Compound	Symmetry	Theory	Formation energy [eV per atom]
Ti2ZrMoC4	Pmmm	BEEF-vdW	-0.64
Sn$_2$F$_3$Br	Cmcm	rVV10	-2.08
fergusonite LuNbO$_4$	-	optPBE-vdW	-3.40
antiperovskite Ba$_3$SnO	Pm-3m	DFT-r2SCAN	-1.64